Calculated properties

monoclinic In2GaAl3SbAs5 (Cm)
functional: mBJ
electron band mass: 0.11 m0

orthorhombic ZrTiSi4 (zirconium titanium silicide) (Pmmn), (010) face, 7.2 Å film
functional: PBEsol
remark: doubtful: it includes the strain energy of another functional's geometry
surface formation energy: 1.77 J/m2

wolframite-type scandium tantalate
functional: PBEsol0
calculated band gap E_g: 6.34 eV

monoclinic Zn2Ge2As3P (C2)
functional: PBE
energy relative to the composition-weighted average of ZnGeAs2 and ZnGeP2 in their I-42d forms: 3.392 meV atom⁻¹

monoclinic LuScSi2O7 (C2), V_{Si}^0, 33-atom cell
functional: PBEsol
remark: doubtful
net magnetic moment of the simulation cell (spin only): 4 Bohr magnetons
highest spin magnetic moment among all atomic sites: 0.903 Bohr magnetons

GaAlAs2 (Pmn21), (100) surface, 6.1 Å film
functional: PBE
surface formation energy: 0.68 J/m2

1T-tin diselenide, 2D sheet, 4 layers
functional: HSE06@PBE
E_vac − E_VBM: 6.29 eV

monoclinic Ga4PAs2Sb (Cm), (010) face, 6.2 Å film
functional: PET-OMAD-S (machine-learned potential)
surface formation energy: 0.65 J/m2

Al4P3As (Amm2)
functional: GFN1-xTB (tight binding)
B_0: 70 GPa

cubic boron arsenide, (110) face, 11.8 Å film
functional: PBE
surface formation energy: 1.44 J/m2

GeBiSb3Te7 (P3m1), neutral Ge-on-Te antisite (site 6 of 7), 36-atom cell
functional: SCAN
calculated highest occupied to lowest unoccupied eigenvalue gap: 0.000 eV

hexagonal TaGeC2 (P6_3mc), (10-10) face, 5.6 Å film
functional: r²SCAN+rVV10
remark: doubtful
electron work function: 5.10 eV